DFT results

Compound & System & Functional & Remark & Result \\
\hline
amorphous In-Ga oxide (In:Ga = 2:1) & In atom (neighbours O at 2.09, 2.13, 2.14, 2.18, 2.25 and 2.50 Å; nearest metal Ga at 3.04 Å; 3.87 Å from the defect) at an O vacancy (charge +1; the missing O was bonded to 1 In and 2 Ga; nearest metals Ga at 1.8 Å, Ga at 2.1 Å, In at 2.3 Å, In at 3.1 Å and In at 3.5 Å) & HSE06 on r²SCAN geometries & a learned potential made the glass; it may ionize in a larger cell; this form is never the stable one in HSE06 & s-orbital spin population in the atom's PAW sphere 0.002 electrons; p-electron spin moment of the atom within its PAW sphere -0.001 electrons; spin-up minus spin-down d occupation in the atom's PAW sphere 0.000 electrons \\
initially unpassivated ruthenium (0001) surface with sulfur adsorbed to an areal density of 4.0 atoms/nm² & 0.76 nm² cell & r²SCAN+rVV10 & from a provisional projection & mean S-Ru ICOHP (added S bonded to 3 Ru, in an hcp hollow) -3.32 eV; mean S-Ru bond order ICOBI (added S bonded to 3 Ru, in an hcp hollow) 0.54 \\
anatase cell of 8 TiO2 units with 1 of its titanium atoms replaced by silicon & (101) film at -2% biaxial strain, space group Cm, the ideal anatase cell's axes, single domain at 0 K and fixed strain & DFT-PBEsol & the same calculation in r2SCAN+rVV10 missed its lab check & lowest principal static dielectric constant 22.8; intermediate principal static relative permittivity 33.3; largest principal zero-frequency dielectric constant 46.9 \\
Ge-substituted In2O3 (Ia-3, 3.12% of In atoms replaced, dopant density 9.5×10²⁰ cm⁻³) & periodic array of neutral dopants, site beside 6 O, at the undoped r2SCAN lattice, site symmetry -3, no spin-orbit coupling & HSE06 on r²SCAN geometries & this method missed its lab check; another form is close in energy, and other methods may prefer it & calculated host band gap change from the same number of free electrons alone (jellium countercharge, no dopant atoms) -0.108 eV; upward shift of the absorption onset energy (pristine host, same electron density, uniform neutralising background) 1.134 eV; optical effective mass of the undoped host with the same number of electrons added in a jellium background 0.368 m₀; unscreened Drude plasma energy with the dopants replaced by jellium at the same free-electron density 1.89 eV \\